- silver metaborate [Cc, #9]: r2SCAN electron effective mass at 37° from the a axis 0.64 m_0, effective electron mass in the b direction 0.85 m_0, conduction-band effective mass at 37° from the normal to the (001) plane 1.3 m_0
- CaZn6Si2 (calcium zinc silicide) [P4/mmm, #123]: r2SCAN average Bader charge of Ca 1.37 e, average Bader charge of Zn 0.02 e, average Bader charge of Si -0.75 e
- Au3Al2 intermetallic [Pnma, #62]: r2SCAN imaginary part of the dielectric constant due to interband transitions at 0.5 eV 139, imaginary part of the dielectric constant due to interband transitions at 0.75 eV 72, imaginary part of the dielectric constant due to interband transitions at 1 eV 53, imaginary part of the dielectric constant due to interband transitions at 1.25 eV 46, imaginary part of the dielectric constant due to interband transitions at 1.5 eV 35, imaginary part of the dielectric constant due to interband transitions at 2 eV 22
- SrPt2Bi4 intermetallic [P42/mnm, #136]: r2SCAN+rVV10 plasma energy 3.32 eV, square root of the mean-square Fermi velocity 4.95 ×10⁵ m/s, λ × ρ0 23.9 ×10⁻¹⁶ Ω m², minimum plasma frequency 2.96 eV, largest principal plasma frequency 3.95 eV, electrical resistivity times electron mean free path (ρ·λ) for transport along the best axis 17.9 ×10⁻¹⁶ Ω m²
- AgZr2S4 (silver zirconium sulfide) [Fd-3m, #227]: r2SCAN formation energy per atom -1.49 eV per atom
- La3Mg intermetallic [I4/mmm, #139]: r2SCAN magnesium electric field gradient (Vzz) 0.09 ×10²¹ V/m², EFG asymmetry parameter η at the Mg site 0.00, absolute value of eQV_zz/h at the magnesium nucleus 0.423 MHz, Mg NQR frequency ν_NQR (highest line) 0.127 MHz
- RbAgCu2I4 (rubidium silver copper iodide) [I222, #23]: r2SCAN + spin-orbit coupling spin-splitting energy ΔE (VB) 6 meV, valence-band spin-splitting coefficient α 0.18 eV Å, conduction-band spin splitting 0.00 meV, linear spin-splitting coefficient of the conduction band 0.05 eV Å
- AuNb4P2S20 [C2/c, #15]: r2SCAN+rVV10 calculated electronic band gap 0.00 eV
- Ti2IrAl intermetallic [F-43m, #216]: r2SCAN average Bader charge of Ti 1.11 e, average Bader charge of Ir -3.59 e, average Bader charge of Al 1.38 e
- MnH2Br4 [P-1, #2]: r2SCAN+U+rVV10 absolute value of eQV_zz/h at the hydrogen nucleus 0.101 MHz, H NQR frequency ν_NQR (highest line) 0.077 MHz
- Mn13Fe2 [P-1]: r2SCAN elastic constant C11 194 GPa, elastic constant C12 54.0 GPa, elastic constant C13 4.5 GPa, elastic constant C22 138 GPa, elastic constant C23 63.0 GPa, elastic constant C33 185 GPa
- Cs2AcPaS4 [P2/m]: r2SCAN+rVV10 magnitude of the Pa spin magnetic moment with spin-orbit coupling 1.14 μ_B
- BaMnSbF [P4/nmm, #129]: r2SCAN+rVV10 shifted to the HSE06 gap n(0) 2.74, electronic contribution to the dielectric constant 7.51, index of refraction at 589 nm 3.11, optical birefringence (λ → ∞) 0.288, optical birefringence at 589 nm 0.277, direct optical absorption onset E_onset at 1 μm⁻¹ 1.56 eV
- Cu2InS3 [Fdd2]: r2SCAN average Bader charge of Cu 0.60 e, average Bader charge of In 1.31 e, average Bader charge of S -0.84 e
- WO2(SeO3) [Cc, #9]: r2SCAN shifted to the HSE06 gap direct optical absorption onset E_onset at 1 μm⁻¹ 3.71 eV, calculated blueshift of the absorption onset from the bandgap 0.03 eV, direct optical absorption onset E_onset at 10 μm⁻¹ 4.58 eV, absorption coefficient at 589 nm from direct transitions 0.00 per μm, photovoltaic efficiency limit of a 0.5 μm film from direct optical transitions 0.5 %
- ZrNi6Al intermetallic [P4/mmm, #123]: r2SCAN bulk modulus B0 195 GPa
- Hf5Sn4 [P63/mcm]: r2SCAN average Bader charge of Hf 1.09 e, average Bader charge of Sn -1.36 e
- C19H13Br2N3O2 [C2/c]: r2SCAN+rVV10 shifted to the HSE06 gap direct optical absorption onset E_onset at 1 μm⁻¹ 3.56 eV, calculated blueshift of the absorption onset from the bandgap 0.06 eV, direct optical absorption onset E_onset at 10 μm⁻¹ 3.71 eV, absorption coefficient at 589 nm from direct transitions 0.00 per μm, photovoltaic efficiency limit of a 0.5 μm film from direct optical transitions 1.1 %
- Co2MnSi [P4/mmm]: r2SCAN cobalt electric field gradient (Vzz) 3.17 ×10²¹ V/m², EFG asymmetry parameter η at the Co site 0.84, absolute value of eQV_zz/h at the cobalt nucleus 32.2 MHz, Co NQR frequency ν_NQR (highest line) 6.38 MHz, manganese electric field gradient (Vzz) -3.87 ×10²¹ V/m², EFG asymmetry parameter η at the Mn site 0.00
- LaZn2Al3 [C2/m]: r2SCAN imaginary part of the dielectric constant due to interband transitions at 0.5 eV 98, imaginary part of the dielectric constant due to interband transitions at 0.75 eV 61, imaginary part of the dielectric constant due to interband transitions at 1 eV 50, imaginary part of the dielectric constant due to interband transitions at 1.25 eV 45, imaginary part of the dielectric constant due to interband transitions at 1.5 eV 39, imaginary part of the dielectric constant due to interband transitions at 2 eV 30
- BaLaAl2Ge2 (barium lanthanum aluminum germanide) [P-3m1, #164]: r2SCAN barium 5d density of states at the Fermi energy per eV per barium atom 0.76, lanthanum 5d density of states at the Fermi energy per eV per lanthanum atom 0.69, lanthanum 4f density of states at the Fermi energy per eV per lanthanum atom 0.068, aluminum 3p density of states at the Fermi energy per eV per aluminum atom 0.20, germanium 4s density of states at the Fermi energy per eV per germanium atom 0.015, germanium 4p density of states at the Fermi energy per eV per germanium atom 0.13
- Zr3CN2 [Immm, #71]: r2SCAN formation energy per atom -1.68 eV per atom
- BaPbCl4 (barium lead chloride) [P4/mmm, #123]: r2SCAN+rVV10 electron DOS mass mde 0.50 m_0, electron effective density of states (Nc) at 300 K 8.7e+18 cm^-3, gap to the next-higher conduction band 1.56 eV, effective hole mass 1.5 m_0, hole density-of-states effective mass 2.3 m_0, hole effective density of states (Nv) at 300 K 9e+19 cm^-3
- Fe2Al13 intermetallic [P-1, #2]: r2SCAN nearest-neighbour bond length d(Fe–Al) 2.59 angstrom, first-neighbor distance r(Al–Al) 2.62 angstrom